First-principles data

1. PtCo4 in I4/m: TASK net magnetic moment μ 1.61 μ_B/atom
2. triclinic Co₃FeIn₄Ti₈ in P1, at a pressure of 8 GPa: GGA-PBEsol mean density of states in a window of roughly ±0.4 eV centred on E_F 0.890 states/eV per atom
3. orthorhombic AlCo₈Ir₄TaTi₂ in Fmm2: MACE-MPA-0 (machine-learned potential) cell volume per atom 12.8 Å^3/atom
4. tetragonal Pt₂Si₂U in P4/nmm: r²SCAN net magnetic moment μ 0.48 μ_B/atom
5. cubic LaP₂ in Fm-3m: AM05 lowest zone-centre optic mode frequency (negative when imaginary) 186.8 cm⁻¹
6. trigonal AsGa₆P₂Sb₃ in P3m1: r²SCAN0 (remark: doubtful) computed band gap E_g 0.63 eV
7. hexagonal S₂TlYb in P6₃/mmc: GGA-PBEsol cell volume per atom 24.1 Å^3/atom
8. orthorhombic AsSc₅Se₄ in Immm: vdW-DF3-opt1 (remark: doubtful: it includes the strain energy of another functional's geometry) ΔH_f -1.67 eV per atom
9. monoclinic Ba₃C₄Co in C2/m: DFT-LDA cell volume per atom 19.5 Å^3/atom
10. InSb3S2Te4 in Pm, -1% biaxial strain in the (001) plane: rev-vdW-DF2 ΔE vs. the undeformed cell 1.221 meV per atom, mean in-plane stress (negative in compression) -0.651 GPa
11. tetragonal Ca₂NPSr in P4/mmm: r²SCAN computed band gap E_g 0.71 eV
12. tetragonal Co₅P₂Y₂ in P4/mmm: r²SCAN+rVV10 cell volume per atom 13.8 Å^3/atom